Computed values

Q: What does PBEsol give for CuPt2Mo (P4/mmm)?
A: The resistivity times mean free path, ρλ (mean over directions) is 8.998 10⁻¹⁶ Ω m², the resistivity times mean free path, ρλ (in the basal plane) is 8.434 10⁻¹⁶ Ω m², the resistivity times mean free path, ρλ (along c) is 10.39 10⁻¹⁶ Ω m², the Poisson's ratio (Hill average) is 0.293, the longitudinal speed of sound in a polycrystal is 5.078 km/s and the transverse speed of sound in a polycrystal is 2.747 km/s.

Task: estimate the PBEsol result for NiScMg (I4mm).
Answer: resistivity times mean free path, ρλ (mean over directions) 12.16 10⁻¹⁶ Ω m², resistivity times mean free path, ρλ (in the basal plane) 14.03 10⁻¹⁶ Ω m², resistivity times mean free path, ρλ (along c) 9.591 10⁻¹⁶ Ω m², Poisson's ratio (Hill average) 0.272, longitudinal speed of sound in a polycrystal 5.320 km/s and transverse speed of sound in a polycrystal 2.978 km/s

Task: estimate the PBEsol result for GaNi2Mg (P4/mmm).
Answer: resistivity times mean free path, ρλ (mean over directions) 7.587 10⁻¹⁶ Ω m², resistivity times mean free path, ρλ (in the basal plane) 7.162 10⁻¹⁶ Ω m², resistivity times mean free path, ρλ (along c) 8.608 10⁻¹⁶ Ω m² and Poisson's ratio (Hill average) 0.336

Task: estimate the PBEsol result for Mo2RuNb (P4/mmm).
Answer: resistivity times mean free path, ρλ (mean over directions) 6.909 10⁻¹⁶ Ω m², resistivity times mean free path, ρλ (in the basal plane) 7.307 10⁻¹⁶ Ω m², resistivity times mean free path, ρλ (along c) 6.230 10⁻¹⁶ Ω m², Poisson's ratio (Hill average) 0.340, longitudinal speed of sound in a polycrystal 6.101 km/s and transverse speed of sound in a polycrystal 3.002 km/s

Task: estimate the r2SCAN result for Ni3Si (I4/mmm) (lattice parameters set to Ni3Ge values).
Answer: resistivity times mean free path, ρλ (mean over directions) 8.794 10⁻¹⁶ Ω m², resistivity times mean free path, ρλ (in the basal plane) 12.87 10⁻¹⁶ Ω m² and resistivity times mean free path, ρλ (along c) 5.385 10⁻¹⁶ Ω m²

Q: What does PBEsol give for TaVCB (P-6m2)?
A: The resistivity times mean free path, ρλ (mean over directions) is 15.09 10⁻¹⁶ Ω m², the resistivity times mean free path, ρλ (in the basal plane) is 18.45 10⁻¹⁶ Ω m², the resistivity times mean free path, ρλ (along c) is 11.06 10⁻¹⁶ Ω m² and the Poisson's ratio (Hill average) is 0.341.

Q: What does PBEsol give for SnGaTi2 (I-4m2)?
A: The resistivity times mean free path, ρλ (mean over directions) is 14.31 10⁻¹⁶ Ω m², the resistivity times mean free path, ρλ (in the basal plane) is 13.96 10⁻¹⁶ Ω m², the resistivity times mean free path, ρλ (along c) is 15.08 10⁻¹⁶ Ω m², the Poisson's ratio (Hill average) is 0.262, the longitudinal speed of sound in a polycrystal is 5.533 km/s and the transverse speed of sound in a polycrystal is 3.144 km/s.

Q: What does PBEsol give for InCuCaBa (R3m)?
A: The resistivity times mean free path, ρλ (mean over directions) is 25.78 10⁻¹⁶ Ω m², the resistivity times mean free path, ρλ (in the basal plane) is 22.77 10⁻¹⁶ Ω m², the resistivity times mean free path, ρλ (along c) is 35.07 10⁻¹⁶ Ω m², the Poisson's ratio (Hill average) is 0.276, the longitudinal speed of sound in a polycrystal is 2.742 km/s and the transverse speed of sound in a polycrystal is 1.524 km/s.

Task: estimate the PBEsol result for LaPdTe (P-6m2).
Answer: resistivity times mean free path, ρλ (mean over directions) 16.19 10⁻¹⁶ Ω m², resistivity times mean free path, ρλ (in the basal plane) 26.64 10⁻¹⁶ Ω m², resistivity times mean free path, ρλ (along c) 9.070 10⁻¹⁶ Ω m², Poisson's ratio (Hill average) 0.292, longitudinal speed of sound in a polycrystal 4.162 km/s and transverse speed of sound in a polycrystal 2.257 km/s

Q: What does PBEsol give for GaNiZnBa (R3m)?
A: The resistivity times mean free path, ρλ (mean over directions) is 15.98 10⁻¹⁶ Ω m², the resistivity times mean free path, ρλ (in the basal plane) is 12.40 10⁻¹⁶ Ω m², the resistivity times mean free path, ρλ (along c) is 37.72 10⁻¹⁶ Ω m² and the Poisson's ratio (Hill average) is 0.369.

Q: What does r2SCAN give for AlTiAu2 (P4/mmm)?
A: The resistivity times mean free path, ρλ (mean over directions) is 10.21 10⁻¹⁶ Ω m², the resistivity times mean free path, ρλ (in the basal plane) is 9.348 10⁻¹⁶ Ω m² and the resistivity times mean free path, ρλ (along c) is 12.50 10⁻¹⁶ Ω m².

Task: estimate the PBEsol result for InIr2Hf (I4/mmm).
Answer: resistivity times mean free path, ρλ (mean over directions) 15.79 10⁻¹⁶ Ω m², resistivity times mean free path, ρλ (in the basal plane) 69.37 10⁻¹⁶ Ω m², resistivity times mean free path, ρλ (along c) 6.205 10⁻¹⁶ Ω m², Poisson's ratio (Hill average) 0.298, longitudinal speed of sound in a polycrystal 4.623 km/s and transverse speed of sound in a polycrystal 2.480 km/s

Q: What does PBEsol give for SnYLa2 (P4/mmm)?
A: The resistivity times mean free path, ρλ (mean over directions) is 13.71 10⁻¹⁶ Ω m², the resistivity times mean free path, ρλ (in the basal plane) is 13.84 10⁻¹⁶ Ω m², the resistivity times mean free path, ρλ (along c) is 13.47 10⁻¹⁶ Ω m², the Poisson's ratio (Hill average) is 0.245, the longitudinal speed of sound in a polycrystal is 3.610 km/s and the transverse speed of sound in a polycrystal is 2.097 km/s.

Task: estimate the PBEsol result for ZrTa2Mo (P4/mmm).
Answer: resistivity times mean free path, ρλ (mean over directions) 6.903 10⁻¹⁶ Ω m², resistivity times mean free path, ρλ (in the basal plane) 5.869 10⁻¹⁶ Ω m², resistivity times mean free path, ρλ (along c) 10.65 10⁻¹⁶ Ω m², Poisson's ratio (Hill average) 0.384, longitudinal speed of sound in a polycrystal 4.246 km/s and transverse speed of sound in a polycrystal 1.841 km/s

Q: What does PBEsol give for LaCaS2 (R-3m)?
A: The resistivity times mean free path, ρλ (mean over directions) is 18.59 10⁻¹⁶ Ω m², the resistivity times mean free path, ρλ (in the basal plane) is 17.44 10⁻¹⁶ Ω m², the resistivity times mean free path, ρλ (along c) is 21.40 10⁻¹⁶ Ω m², the Poisson's ratio (Hill average) is 0.260, the longitudinal speed of sound in a polycrystal is 5.458 km/s and the transverse speed of sound in a polycrystal is 3.106 km/s.

Task: estimate the PBEsol result for TiAgCu (I4mm).
Answer: resistivity times mean free path, ρλ (mean over directions) 19.79 10⁻¹⁶ Ω m², resistivity times mean free path, ρλ (in the basal plane) 16.89 10⁻¹⁶ Ω m² and resistivity times mean free path, ρλ (along c) 30.17 10⁻¹⁶ Ω m²

Task: estimate the PBEsol result for ZrRh2Pd (P4/mmm).
Answer: resistivity times mean free path, ρλ (mean over directions) 7.989 10⁻¹⁶ Ω m², resistivity times mean free path, ρλ (in the basal plane) 7.692 10⁻¹⁶ Ω m², resistivity times mean free path, ρλ (along c) 8.657 10⁻¹⁶ Ω m², Poisson's ratio (Hill average) 0.286, longitudinal speed of sound in a polycrystal 5.795 km/s and transverse speed of sound in a polycrystal 3.173 km/s

Q: What does PBEsol give for Sc2SbS (R3m)?
A: The resistivity times mean free path, ρλ (mean over directions) is 19.43 10⁻¹⁶ Ω m², the resistivity times mean free path, ρλ (in the basal plane) is 15.47 10⁻¹⁶ Ω m², the resistivity times mean free path, ρλ (along c) is 39.85 10⁻¹⁶ Ω m², the Poisson's ratio (Hill average) is 0.275, the longitudinal speed of sound in a polycrystal is 5.382 km/s and the transverse speed of sound in a polycrystal is 2.999 km/s.

Task: estimate the PBEsol result for Ga2ZnTa (P4/mmm).
Answer: resistivity times mean free path, ρλ (mean over directions) 8.440 10⁻¹⁶ Ω m², resistivity times mean free path, ρλ (in the basal plane) 8.562 10⁻¹⁶ Ω m², resistivity times mean free path, ρλ (along c) 8.206 10⁻¹⁶ Ω m², Poisson's ratio (Hill average) 0.336, longitudinal speed of sound in a polycrystal 4.425 km/s and transverse speed of sound in a polycrystal 2.200 km/s

Q: What does PBEsol give for YPdGa2 (R-3m)?
A: The resistivity times mean free path, ρλ (mean over directions) is 14.01 10⁻¹⁶ Ω m², the resistivity times mean free path, ρλ (in the basal plane) is 11.13 10⁻¹⁶ Ω m², the resistivity times mean free path, ρλ (along c) is 29.05 10⁻¹⁶ Ω m², the Poisson's ratio (Hill average) is 0.321, the longitudinal speed of sound in a polycrystal is 4.470 km/s and the transverse speed of sound in a polycrystal is 2.297 km/s.

Q: What does GAM give for GaAlY (P-6m2) (remark: doubtful: it relaxed to a cell whose proportions differ from the given one's by over 8%)?
A: The resistivity times mean free path, ρλ (mean over directions) is 16.39 10⁻¹⁶ Ω m², the resistivity times mean free path, ρλ (in the basal plane) is 22.77 10⁻¹⁶ Ω m², the resistivity times mean free path, ρλ (along c) is 10.50 10⁻¹⁶ Ω m², the Poisson's ratio (Hill average) is 0.141, the longitudinal speed of sound in a polycrystal is 6.221 km/s and the transverse speed of sound in a polycrystal is 4.022 km/s.

Q: What does PBEsol give for CuAuSn (F-43m)?
A: The resistivity times mean free path, ρλ (mean over directions) is 9.025 10⁻¹⁶ Ω m².

Task: estimate the r2SCAN result for Ni2Zr (Fd-3m) (remark: doubtful: two programs disagree under PBEsol).
Answer: resistivity times mean free path, ρλ (mean over directions) 10.41 10⁻¹⁶ Ω m²

Task: estimate the SOGGA11 result for SnCuScMg (F-43m).
Answer: resistivity times mean free path, ρλ (mean over directions) 22.49 10⁻¹⁶ Ω m², Poisson's ratio (Hill average) 0.335, longitudinal speed of sound in a polycrystal 4.266 km/s, transverse speed of sound in a polycrystal 2.123 km/s and elastic Debye temperature 258.8 K

Task: estimate the PBEsol result for SnInPdMg (P3m1).
Answer: resistivity times mean free path, ρλ (mean over directions) 14.01 10⁻¹⁶ Ω m², resistivity times mean free path, ρλ (in the basal plane) 12.77 10⁻¹⁶ Ω m², resistivity times mean free path, ρλ (along c) 17.37 10⁻¹⁶ Ω m², Poisson's ratio (Hill average) 0.323, longitudinal speed of sound in a polycrystal 3.841 km/s and transverse speed of sound in a polycrystal 1.964 km/s

Task: estimate the PBEsol result for MoWNb2 (P4/mmm).
Answer: resistivity times mean free path, ρλ (mean over directions) 6.735 10⁻¹⁶ Ω m², resistivity times mean free path, ρλ (in the basal plane) 6.667 10⁻¹⁶ Ω m², resistivity times mean free path, ρλ (along c) 6.874 10⁻¹⁶ Ω m², Poisson's ratio (Hill average) 0.340, longitudinal speed of sound in a polycrystal 5.497 km/s and transverse speed of sound in a polycrystal 2.704 km/s

Q: What does PBEsol give for ScLuAsTe (R3m)?
A: The resistivity times mean free path, ρλ (mean over directions) is 21.86 10⁻¹⁶ Ω m², the resistivity times mean free path, ρλ (in the basal plane) is 16.52 10⁻¹⁶ Ω m², the resistivity times mean free path, ρλ (along c) is 62.01 10⁻¹⁶ Ω m², the Poisson's ratio (Hill average) is 0.236, the longitudinal speed of sound in a polycrystal is 4.406 km/s and the transverse speed of sound in a polycrystal is 2.590 km/s.

Task: estimate the PBEsol result for ScMgSi2 (P4/mmm).
Answer: resistivity times mean free path, ρλ (mean over directions) 9.073 10⁻¹⁶ Ω m², resistivity times mean free path, ρλ (in the basal plane) 8.174 10⁻¹⁶ Ω m², resistivity times mean free path, ρλ (along c) 11.63 10⁻¹⁶ Ω m², Poisson's ratio (Hill average) 0.293, longitudinal speed of sound in a polycrystal 6.614 km/s and transverse speed of sound in a polycrystal 3.581 km/s

Task: estimate the PBEsol result for RhCa2 (I4/mmm).
Answer: resistivity times mean free path, ρλ (mean over directions) 14.50 10⁻¹⁶ Ω m², resistivity times mean free path, ρλ (in the basal plane) 15.32 10⁻¹⁶ Ω m², resistivity times mean free path, ρλ (along c) 13.08 10⁻¹⁶ Ω m², Poisson's ratio (Hill average) 0.282, longitudinal speed of sound in a polycrystal 3.747 km/s and transverse speed of sound in a polycrystal 2.063 km/s

Task: estimate the PBEsol result for CaLa2Mg (P4mm).
Answer: resistivity times mean free path, ρλ (mean over directions) 15.23 10⁻¹⁶ Ω m², resistivity times mean free path, ρλ (in the basal plane) 12.99 10⁻¹⁶ Ω m², resistivity times mean free path, ρλ (along c) 23.27 10⁻¹⁶ Ω m², Poisson's ratio (Hill average) 0.239, longitudinal speed of sound in a polycrystal 3.284 km/s and transverse speed of sound in a polycrystal 1.924 km/s

Q: What does PBEsol give for Zn2AuMg (P4/mmm)?
A: The resistivity times mean free path, ρλ (mean over directions) is 8.066 10⁻¹⁶ Ω m², the resistivity times mean free path, ρλ (in the basal plane) is 7.928 10⁻¹⁶ Ω m², the resistivity times mean free path, ρλ (along c) is 8.355 10⁻¹⁶ Ω m², the Poisson's ratio (Hill average) is 0.368, the longitudinal speed of sound in a polycrystal is 3.718 km/s and the transverse speed of sound in a polycrystal is 1.698 km/s.

Task: estimate the PBEsol result for PtNiCu2 (I-4m2).
Answer: resistivity times mean free path, ρλ (mean over directions) 12.91 10⁻¹⁶ Ω m², resistivity times mean free path, ρλ (in the basal plane) 12.59 10⁻¹⁶ Ω m², resistivity times mean free path, ρλ (along c) 13.60 10⁻¹⁶ Ω m², energy relative to the P4/mmm structure -2.69 meV/atom, Poisson's ratio (Hill average) 0.352 and longitudinal speed of sound in a polycrystal 4.838 km/s